First-principles data

r2SCAN+rVV10 predicts that the (201) face of ZrSn2Se4 (C2/m) has a surface energy of 0.22 J/m².